crystal & method & result \\
\hline
P42/mnm MgF2(100) on P3121 GeO2(10-11) & r²SCAN+rVV10 & shortest nearest-neighbour distance across the interface 1.77 Å \\
Fm-3m Ag(110) on P-3m1 MgI2(0001) & r²SCAN+rVV10 & shortest nearest-neighbour distance across the interface 3.08 Å; interface dipole potential step ΔV 0.951 eV \\
PtIn$_2$(111) [Fm$\bar{3}$m]/Si$_3$N$_4$(0001) [P6$_3$/m] interface & r²SCAN+rVV10 & shortest nearest-neighbour distance across the interface 2.06 Å; interface dipole potential step ΔV -1.87 eV \\
I4/mmm Pt2Si(100) on Fm-3m CaS(100) & r²SCAN+rVV10 & shortest nearest-neighbour distance across the interface 2.48 Å; interface dipole potential step ΔV 2.21 eV \\
P63/mmc V2AlC(0001) on P63/mmc MoTe2(0001) & r²SCAN+rVV10 & shortest nearest-neighbour distance across the interface 2.61 Å; interface dipole potential step ΔV 0.502 eV \\
I4/m Ti5Se4(100) on P63mc AlN(10-10), fit 2 & r²SCAN+rVV10 & shortest nearest-neighbour distance across the interface 2.10 Å; interface dipole potential step ΔV -0.506 eV \\
Ag$_2$F(01$\bar{1}$1) [P$\bar{3}$m1]/ZrS$_3$(001) [P2$_1$/m] interface & r²SCAN+rVV10 & shortest nearest-neighbour distance across the interface 2.70 Å; interface dipole potential step ΔV -0.0520 eV \\
Nb$_3$Si(110) [P4$_2$/n]/Sr$_3$BiN(110) [Pm$\bar{3}$m] interface, fit 2 & r²SCAN+rVV10 & shortest nearest-neighbour distance across the interface 1.90 Å; interface dipole potential step ΔV 2.94 eV \\